First-principles data

Formula & Space group & Case & Method & Remark & Result & measured \\
\hline
IrAs3 & Im-3 & electrons & r2SCAN + SOC & The undoped crystal's own electrons and holes change the coefficient by 10 μV/K or more up to 10¹⁹ per cm³ at 600 K and up to 10¹⁹ at 900 K, and the second set's often at heavier doping and lower temperature too. Those values, of which some even have their sign reversed, hang on the gap, and on giving electrons and holes the same relaxation time. r2SCAN usually makes a gap too narrow. HSE06 gives these bands a gap of 0.78 eV & absolute Seebeck coefficient S(T = 600 K) at doping level N = 1e+18 cm⁻³ -69 μV K⁻¹; absolute Seebeck coefficient S(T = 600 K) at doping level N = 1e+19 cm⁻³ -509 μV K⁻¹; absolute Seebeck coefficient S(T = 600 K) at doping level N = 1e+20 cm⁻³ -332 μV K⁻¹; absolute Seebeck coefficient S(T = 600 K) at doping level N = 1e+21 cm⁻³ -148 μV K⁻¹ & - \\
Sc3RhC4 & C2/m & electrons & r2SCAN + SOC & The undoped crystal's own electrons and holes change the coefficient by 10 μV/K or more up to 10²¹ per cm³ at 300 K, up to 10²¹ at 600 K and up to 10²¹ at 900 K, and the second set's often at heavier doping and lower temperature too. Those values, of which some even have their sign reversed, hang on the overlap, and on giving electrons and holes the same relaxation time. r2SCAN can close a real gap & absolute Seebeck coefficient S(T = 600 K) at doping level N = 1e+18 cm⁻³ 19 μV K⁻¹; absolute Seebeck coefficient S(T = 600 K) at doping level N = 1e+19 cm⁻³ 19 μV K⁻¹; absolute Seebeck coefficient S(T = 600 K) at doping level N = 1e+20 cm⁻³ 16 μV K⁻¹; absolute Seebeck coefficient S(T = 600 K) at doping level N = 1e+21 cm⁻³ -9 μV K⁻¹ & - \\
YInV₂O₈ & I-4m2, No. 119 & - & DFT (r2SCAN) & - & n (E ⊥ c) 2.005; nc 2.167 & - \\
Ca₆Ge₂NF & Fm-3m, No. 225 & p-type transport & HSE06 + SOC & - & largest ratio of power factor to scattering time at room temperature with a thermopower of at least 100 μV/K in magnitude 5.9 ×10¹⁰ W/(m K² s); largest ratio of power factor to scattering time at 600 K with a thermopower of at least 100 μV/K in magnitude 24 ×10¹⁰ W/(m K² s) & - \\
rhombohedral CoZrF6 & R-3 & - & r2SCAN+U & - & frequency of the highest phonon mode 649 cm⁻¹; highest LO phonon frequency at Γ 649 cm⁻¹; average phonon frequency 267 cm⁻¹; Debye temperature from the mean lattice vibrational frequency 513 K; largest phonon band gap 119 cm⁻¹; zero-point energy 49.7 meV/atom & - \\
InSeF & C2/m, No. 12 & CB electrons & r2SCAN + SOC & - & largest ratio of power factor to scattering time at room temperature 2.1 ×10¹⁰ W/(m K² s); largest ratio of power factor to scattering time at 600 K 5.7 ×10¹⁰ W/(m K² s); largest ratio of power factor to scattering time at 900 K 10 ×10¹⁰ W/(m K² s) & - \\
Fe2P-type BaCl₂ & - & - & hybrid DFT (HSE06) & - & high-frequency relative permittivity 3.07; optical refractive index 1.75; double refraction 0.020; below-bandgap Fresnel reflectance 0.075; electronic polarizability αe 8.42 Å³ per formula unit & BaCl2 (monoclinic): refractive index = 1.736 (at 589 nm) \\
Sm₃GaO₆ & Cmc2₁, No. 36 & T = 300 K & DFT (r2SCAN) & - & median MFP of heat-carrying phonons 67 nm; median velocity of the phonons responsible for heat conduction 2.7 km/s; median τ of heat-carrying phonons 19 ps & - \\
Li2Sn(OH)6·2H2O & P21/c & electrons & HSE06 + SOC & - & absolute Seebeck coefficient S(T = 900 K) at doping level N = 1e+18 cm⁻³ -554 μV K⁻¹; absolute Seebeck coefficient S(T = 900 K) at doping level N = 1e+19 cm⁻³ -357 μV K⁻¹; absolute Seebeck coefficient S(T = 900 K) at doping level N = 1e+20 cm⁻³ -173 μV K⁻¹ & - \\
Na4Al3Si3O12I & P-43n & - & DFT (r2SCAN) & without LO-TO splitting & highest-frequency Γ mode without LO–TO splitting 1095 cm⁻¹ & - \\
ordered InAs₀.₂₅P₀.₇₅ & P-43m, No. 215 & T = 600 K & r2SCAN+rVV10 & - & third- to second-order force ratio F3/F2 in percent at classical thermal displacements 25; percentage of the inverse lifetime of heat-carrying phonons due to four-phonon collisions 40; coherence contribution to lattice thermal conductivity in percent 1 & - \\
Bi₂SeS₂ & R-3m, No. 166 & T = 300 K & r2SCAN+rVV10 & - & lattice thermal conductivity along the a axis within a single 100 nm grain 2.3 W/m-K; intragrain lattice thermal conductivity along b for a grain size of 100 nm 2.3 W/m-K; intragranular κ_lat along the c axis (grain size 100 nm) 0.49 W/m-K & - \\
Ca₃Pb & Pm-3m, No. 221 & CB electrons & r2SCAN + SOC & The undoped crystal's own electrons and holes change the coefficient by 10 μV/K or more up to 10²⁰ per cm³ at 300 K, up to 10²⁰ at 600 K and up to 10²⁰ at 900 K, and the second set's often at heavier doping and lower temperature too. Those values hang on the overlap, and on giving electrons and holes the same relaxation time. r2SCAN can close a real gap. HSE06 gives these bands no gap & largest ratio of power factor to scattering time at room temperature 2.8 ×10¹⁰ W/(m K² s); largest ratio of power factor to scattering time at 600 K 10 ×10¹⁰ W/(m K² s); largest ratio of power factor to scattering time at 900 K 22 ×10¹⁰ W/(m K² s) & - \\
Ti(IO₃)₄ & P-1, No. 2 & p-type transport & r2SCAN + SOC & - & absolute Seebeck coefficient S(T = 300 K) at doping level N = 1e+18 cm⁻³ 669 μV K⁻¹; absolute Seebeck coefficient S(T = 300 K) at doping level N = 1e+19 cm⁻³ 471 μV K⁻¹; absolute Seebeck coefficient S(T = 300 K) at doping level N = 1e+20 cm⁻³ 276 μV K⁻¹; absolute Seebeck coefficient S(T = 300 K) at doping level N = 1e+21 cm⁻³ 101 μV K⁻¹ & - \\
alpha-Y₂TiO₅ & - & CB electrons & r2SCAN + SOC & - & absolute Seebeck coefficient S(T = 600 K) at doping level N = 1e+18 cm⁻³ -717 μV K⁻¹; absolute Seebeck coefficient S(T = 600 K) at doping level N = 1e+19 cm⁻³ -519 μV K⁻¹; absolute Seebeck coefficient S(T = 600 K) at doping level N = 1e+20 cm⁻³ -321 μV K⁻¹; absolute Seebeck coefficient S(T = 600 K) at doping level N = 1e+21 cm⁻³ -128 μV K⁻¹ & - \\
WMoS4 & P-6m2 & at 600 K & r2SCAN+rVV10 & - & v_median of heat carriers along the axis of largest κ 2.7 km/s; median phonon scattering time for heat-carrying modes in the direction of best heat conduction 27 ps & - \\